Computed values

WC gives SmPd3B (space group Pm-3m) a density of states within about 0.2 eV of the Fermi energy of 3.676 states/eV per atom, a spin polarization ratio near the Fermi energy of 78.93 % and a maximum atom-resolved spin moment of 5.508 μ_B. HSE gives ordered GaTe0.5Se0.5 (space group Ima2, orthorhombic) (+1.5% (001) biaxial strain) a longest Se bond length in the first coordination shell of 2.441 Å and a lattice strain perpendicular to the (001) planes of -1.405 %. PET-OMat-S (machine-learned potential) gives Y5S6 (space group C2/m, monoclinic) a volume of 23 Å³ per atom. GGA-PBEsol gives Na2YSbO4 (space group P2/m, monoclinic) a mass density of 4.793 g/cm3, an avg. NN distance rNN of 2.339 Å, a length of lattice vector a of 5.861 Å, a cell parameter along the b axis of 3.396 Å, a c-axis length of 5.918 Å and a conventional unit cell angle β of 109.4 deg. GGA-PBEsol gives Mn2Cu3Ge (space group P63/mmc, hexagonal) (remark: not the ground state) a density of states within about 0.4 eV of the Fermi energy of 0.720 states/eV per atom, a spin polarization ratio near the Fermi energy of -51.30 % and a maximum atom-resolved spin moment of 3.528 μ_B. r²SCAN gives Ca4Sb2S (space group I4/mmm, tetragonal) a ΔEf of -1.5 eV/atom. BEEF-vdW gives TiSnTaSe6 (space group P3m1, trigonal) a volume of 26 Å³ per atom. GGA-PBEsol gives Rh3NiGa2 (space group P-3m1, trigonal) (uniaxial strain ε = -1% along [1-100]) a calculated band gap of 0.0 eV.